[r2SCAN meta-GGA] SrCu3P2 (No. 12): average volume of strontium atoms by Bader partitioning = 17.6 Å3, average volume of copper atoms by Bader partitioning = 12.5 Å3, average volume of phosphorus atoms by Bader partitioning = 20.6 Å3
[r2SCAN meta-GGA] LiMgPdSn-type CrFeCoGa: average volume of chromium atoms by Bader partitioning = 10.5 Å3, average volume of iron atoms by Bader partitioning = 12.7 Å3, average volume of cobalt atoms by Bader partitioning = 12.4 Å3, average volume of gallium atoms by Bader partitioning = 12.5 Å3